Computed values

With r2SCAN, we obtain for a (010) film of Ga2PAs (about 14 Å thick ({11-20} on the underlying hexagonal axes), with N for the outermost As) a computed band gap of 0.49 eV.

With LDA, we obtain for a substitutional Mo impurity at the Zn site in cubic zinc telluride (1 out of 16) a computed occupied-unoccupied gap of 0.057 eV.

Calculations on a neutral Sb self-interstitial in Sb3 Zr5 (space group P6_3/mcm) (in the antimony-rich limit, using a cell of 48 atoms) with r2SCAN yield an energy of formation of -1.67 eV.

With HSE06, we obtain for a Be1 Cd1 Hg1 S3(11-20) slab (space group P3m1) (7.8 Å slab) a valence band maximum below the vacuum level of 6.44 eV.

Calculations on a substitutional Au impurity at the Ni site in Al6 Co1 Cu3 Ni2 (space group Cmmm) (1 out of 4) with HSE06 yield an electronic density of states near the Fermi level (within about 0.4 eV) of 0.157 states/eV per atom and a spin polarization ratio near the Fermi energy of -9.62 %.

Calculations on Ag2 Au9 Sr3 (space group C2/m) with r2SCAN yield a unit-cell parameter a of 14.51 Å, a unit-cell edge length b of 9.918 Å and a length of lattice vector c of 4.586 Å.

With HSE06, we obtain for a (110)-cut slab of Bi1 Ir1 Th1 (~7 Å thick, outermost Th replaced by La) (remark: doubtful: this k-mesh is coarse for a metal) a vacuum work function of 3.30 eV.

With PET-OMat-S (machine-learned potential), we obtain for Cd1 Hg1 Se4 Zn2 (space group I-4) a bulk modulus of 49 GPa.

With PBEsol, we obtain for a neutral H interstitial in Al3 Hf3 Rh2 (space group P-62m) (pure-element reservoirs, 24-atom supercell) an energy of formation of -0.13 eV.

Calculations on a neutral Zn self-interstitial in La2 Ru2 Zn1 (space group C2/m) (supercell size: 30 atoms) with optPBE-vdW yield an electronic density of states near the Fermi level (within about 0.4 eV) of 0.673 states/eV per atom.

Calculations on a Ni1 P1 S1(100) slab (space group P2_1/c) (11.0 Å slab) with PBEsol yield an electronic density of states near the Fermi level (within about 0.2 eV) of 0.618 states/eV per atom.

Calculations on TaW2 (space group C2/m) with optPBE-vdW yield an electronic density of states near the Fermi level (within about 0.2 eV) of 0.412 states/eV per atom.